First-principles data

At the DFT (LDA) level, Zr₄Cu₃AuAlGa₃ [R3m, rhombohedral] (remark: doubtful: it includes the strain energy of another functional's geometry) shows an enthalpy of mixing ΔH_mix from the P4̄3m end members Zr₄Au₄AlGa₃ and Zr₄Cu₄AlGa₃ of 13.04 meV per atom.